Computed values

Crystal & Method & Remark & log₁₀ of the forward rate constant k$_f$ (s⁻¹) at 200 °C & log₁₀ of the forward rate constant k$_f$ (s⁻¹) at 300 °C & log₁₀ of the forward rate constant k$_f$ (s⁻¹) at 400 °C & log10 of the site-normalized backward rate constant in s⁻¹ at unit coverages, 300 °C \\
\hline
fragmentation of surface-bound Al(CH$_3$CH(CH$_2$)CH$_3$)3F into Al(CH$_3$CH(CH$_2$)CH$_3$)2F and CH$_3$CH(CH$_2$)CH$_3$ adsorbates on the (110) face of IrAl with a mixed aluminum–iridium top layer & harmonic transition-state theory on RPBE//rev-vdW-DF2 & a bond is so stretched that an adsorbate may be little more than its pieces; the path may not begin at the reactant's pose; DFT didn't follow the whole path & 2.2 & 4.0 & 5.2 & -5.9 \\